With optB88-vdW//rev-vdW-DF2, we obtain for the surface reaction Ti(N(CH₃)₂)2Cl₂(ads) + AlH₂(ads) → Ti(N(CH₃)₂)2Cl(ads) + AlH₂Cl(ads) on aluminum-terminated γ-TiAl(110) (remark: the same calculation in rev-vdW-DF2 missed its lab check) an activation energy E_a (reference: reactants adsorbed separately) of 0.55 eV.
Calculations on the reaction TiCpCl3* + H* → TiCl3* + CpH* on Si-terminated C49-TiSi2(021) (axes a < c < b) with rev-vdW-DF2 (remark: this method missed its lab check; only an estimate, as no saddle converged) yield an activation energy E_a (reference: reactants adsorbed separately) of 1.34 eV.
With rev-vdW-DF2, we obtain for the reaction hfac* + O* → CF3C(O)CC(CF3)O* + OH* on Rh(211) (hfac: hexafluoroacetylacetonate) (remark: this method missed its lab check; the barrier may be too low, as DFT didn't follow the whole path) an activation energy E_a (reference: reactants adsorbed separately) of 1.37 eV.
With rev-vdW-DF2, we obtain for the reaction RuCp2* + O* → Ru(Cp)* + cyclo[CH(O)CHCHCHCH]* on Ru(10-11) (remark: this method missed its lab check; the path may rise further; only an estimate, as no saddle converged) an activation energy E_a (reference: reactants adsorbed separately) of 1.27 eV.
Calculations on the elementary step cyclo[C(CHCH₂)CHCHCHCH]* + O* -> cyclo[C(CHCH)CHCHCHCH]* + OH* on the Mo(110) surface with rev-vdW-DF2 (remark: this method missed its lab check) yield an activation energy E_a (reference: reactants adsorbed separately) of 1.32 eV.
With r²SCAN+rVV10//rev-vdW-DF2, we obtain for the elementary step Ir(CH₂CHCH₂)₂* + H* → Ir(CH₂CHCH₂)* + CH₃CHCH₂* on Ir(211) (remark: the same calculation in rev-vdW-DF2 missed its lab check) an activation energy E_a (reference: reactants adsorbed separately) of 1.17 eV.
With r²SCAN+rVV10//rev-vdW-DF2, we obtain for the reaction between Al(CH₃)₂Cl and Ni(tmeda)Cl₂ giving Al(CH₃)₂Cl₂ and Ni(tmeda)Cl on the Al/Ni-terminated (110) facet of NiAl (all species adsorbed) (tmeda: tetramethylethylenediamine) (remark: the same calculation in rev-vdW-DF2 missed its lab check; the path may rise further; only an estimate, as no saddle converged; further bonds break past the saddle) an activation energy E_a (reference: reactants adsorbed separately) of 0.47 eV.
With RPBE//rev-vdW-DF2, we obtain for the step MoOCl₄* + H* → MoOCl₃* + HCl* on the Si-terminated (112) facet of the tetragonal phase of MoSi₂ (remark: the surface itself rearranges; further bonds break past the saddle) an activation energy E_a (reference: reactants adsorbed separately) of 2.04 eV.
Calculations on the surface reaction Ti(NH)I₃(ads) + H(ads) → Ti(NH)I₂(ads) + HI(ads) on N/Ti-terminated TiN(100) with rev-vdW-DF2 (remark: this method missed its lab check; only an estimate, as no saddle converged; the top lies below the separated reactants or products) yield an activation energy E_a (reference: reactants adsorbed separately) of 1.55 eV.
With rev-vdW-DF2, we obtain for the elementary step CH₃C(CH₂)N* + O* → CH₃C(CH)N* + OH* on W(110) (remark: this method missed its lab check) an activation energy E_a (reference: reactants adsorbed separately) of 1.25 eV.
Calculations on the reaction ScCp2* + AlH(CH3)2Cl* → Sc(CH3)Cp2* + AlH(CH3)Cl* on Al/Sc-terminated Al3Sc(111) with optB88-vdW//rev-vdW-DF2 (remark: the same calculation in rev-vdW-DF2 missed its lab check; only an estimate, as no saddle converged) yield an activation energy E_a (reference: reactants adsorbed separately) of 1.09 eV.
With RPBE//rev-vdW-DF2, we obtain for the reaction dmap* + H2O* → Hdmap* + OH* on Ni(111) (Hdmap: 1-dimethylamino-2-propanol, dmap: 1-dimethylamino-2-propoxide) an activation energy E_a (reference: reactants adsorbed separately) of 0.47 eV.